DFT results

4H-silicon carbide (P6₃mc), substitutional vanadium on the Si site complexed with a C interstitial, 4H polytype, charge +2, spin 1/2, on the quasi-cubic site of Si, about Cs symmetry, nucleus: C with 2 C at 1.44 to 1.46 Å and 1 V at 1.78 Å, part of the defect, 1.78 Å from the atom with the most spin by PBEsol on HSE06 geometries -> carbon-13 contact hyperfine coupling 15.0 MHz, axial component b of the carbon-13 hyperfine tensor (A∥ = a + 2b) 19.4 MHz, spin density integrated over the atom's Voronoi cell 0.196 electrons
diamond (carbon), substitutional Y (Y_C), charge 0, spin 1/2, about Cs symmetry, nucleus: C with 4 C at 1.51 to 1.56 Å, 2.19 Å from the atom with the most spin, mean of 2 alike by HSE06 -> carbon-13 contact hyperfine coupling 29.0 MHz, axial component b of the carbon-13 hyperfine tensor (A∥ = a + 2b) 2.96 MHz, spin density integrated over the atom's Voronoi cell 0.025 electrons, s-orbital spin population in the atom's PAW sphere 0.004 electrons, net p-electron spin within the atom's projector augmented-wave sphere 0.013 electrons